Computed values

Task: estimate the r2SCAN meta-GGA result for a Zn atom (bonded to 5 O; to 4 O without the defect; 3.55 Å from the defect) at an O vacancy holding one H (charge -1; as H on metal; the missing O was bonded to 1 In, 1 Ga and 2 Zn; nearest metals Zn at 2.0 Å, Ga at 2.0 Å, In at 2.1 Å, Zn at 2.3 Å and Zn at 3.4 Å) in In-Ga-Zn oxide (amorphous, 1:1:2 metal atomic ratio) (remark: such values missed their lab check; a learned potential made the glass; it may ionize in a larger cell; metals trap two of the electrons, and in HSE06 such forms are almost never as stable as charge +1; the sign means little, as η is near 1).
Answer: ⁶⁷Zn NMR quadrupolar coupling parameter C_Q 15.1 MHz and electric field gradient asymmetry parameter 0.96